{"formula": "bare A face of GaAs(111) reconstructed with 2×2 periodicity", "case": "reaction H2S(g) → SH* + H* (dissociative adsorption; SH goes to the Ga atom and H to the As atom) at two bonded surface atoms (bare Ga and bare As), 1.66 nm² cell", "xc": "transition-state theory on HSE06-D3(BJ)//r²SCAN+rVV10", "remark": "r2SCAN+rVV10 missed its lab check on barriers", "log₁₀ of the rate of crossing the barrier from the gas, per free site, in s⁻¹, at p = 1 Torr and T = 400 °C": 0.7, "log₁₀ of the rate of crossing the barrier from the gas, per free site, in s⁻¹, at p = 1 Torr and T = 550 °C": 1.1, "log₁₀ of the rate of crossing the barrier from the gas, per free site, in s⁻¹, at p = 1 Torr and T = 700 °C": 1.3, "log10 of the surface reaction rate constant in s⁻¹, starting from the adsorbed state, at 400 °C": 7.1, "log10 of the surface reaction rate constant in s⁻¹, starting from the adsorbed state, at 550 °C": 7.9, "log10 of the surface reaction rate constant in s⁻¹, starting from the adsorbed state, at 700 °C": 8.5}